DFT results

| Compound | System | Theory | Distance from the Pd atom to its nearest neighbour, Te (charge +1) [Å] | Displacement of the Pd atom from the lattice site (charge +1) [Å] | Distance from the Pd atom to its nearest neighbour, Te (charge 0) [Å] | Displacement of the Pd atom from the lattice site (charge 0) [Å] | Distance from the Pd atom to its nearest neighbour, Te (charge -1) [Å] | Displacement of the Pd atom from the lattice site (charge -1) [Å] |
|---|---|---|---|---|---|---|---|---|
| tellurobismuthite (bismuth telluride) | Pd(Bi) | HSE06 hybrid DFT | 2.70 | 0.37 | 2.70 | 0.30 | 2.67 | 0.28 |